{"formula": "a-SiO2 terminated by OSi(CH3)3 (2.1 nm⁻²) and OH (2.1 nm⁻²)", "case": "C atom (in C2H4O; bonded to H, O and C, and to C of the surface) of reacted MeCHO (turned into C3H7O (with CH3 from the slab, on Si)), surface coverage 0.69 nm⁻²", "xc": "r²SCAN on r²SCAN+rVV10 geometries", "remark": "one small patch, and a learned potential made the glass; the surface is metastable, as it has a lower form; other products may be lower", "Q_Bader of C (ground state) [e]": 0.53, "net Bader charge of the core-ionized carbon atom, core-hole charge included [e]": -0.56, "change in adsorbate Bader electron population from the ground state to the core-hole state (overestimates electron transfer)": 0.62}